Simulation summary

atomic F adsorbed on α-cristobalite SiO2(101) with 4.9 NH2 per nm² (coverage 0.61 per nm², reacted: HF (with H from the surface, unbound)) was studied in r2SCAN+rVV10 (remark: not checked against measurements; the surface is metastable, as it has a lower form; other products may be lower), where its reactive adsorption energy from the gas (negative if exothermic) equals -1.82 eV.
SiH4 adsorbed on a clean amorphous HfO2 surface (coverage 0.84 per nm², reacted: split into SiH3 (on O) and H (on Hf), 1 Si-H bond opened) was studied in HSE06-D3//r2SCAN+rVV10 (remark: not checked against measurements; one small patch, and a learned potential made the glass; other products may be lower), where its reactive adsorption energy from the gas (negative if exothermic) equals -1.63 eV.
Within ωB97M-V//r2SCAN+rVV10, HF adsorbed on a clean amorphous Al2O3 surface (coverage 0.90 per nm², reacted: split into F (on Al) and H (on O), 1 F-H bond opened) (remark: not checked against measurements; one small patch, and a learned potential made the glass; other products may be lower) is found to have a reactive adsorption energy from the gas (negative if exothermic) of -2.55 eV.
W(CO)6 adsorbed on bare Si(100), with buckled dimers (p(2×2)) (coverage 0.85 per nm², reacted: split into WC5O5 (on Si) and CO (on Si), 1 W-C bond opened) was studied in rev-vdW-DF2//r2SCAN+rVV10 (remark: the same calculation in r2SCAN+rVV10 missed its lab check; other products may be lower), where its reactive adsorption energy from the gas (negative if exothermic) equals -1.60 eV.